Simulation summary

1. Ca2PtO4 (Pbam), neutral antisite Pt on the Ca sublattice, supercell of 28 atoms: DFT-HSE06 calculated largest gap near EF 2.335 eV, calculated HOMO-LUMO energy gap ΔEHL 2.335 eV